Simulation summary

Crystal  Space group  Case  Functional  Remark  Ω_rel at q = 0 [Å3]
orthorhombic Si2N2O (disilicon dinitride oxide)  Cmc21  aluminum-for-silicon substitution, lowest-energy configuration for each charge state  DD-r²SCAN  not checked against measurements  6.4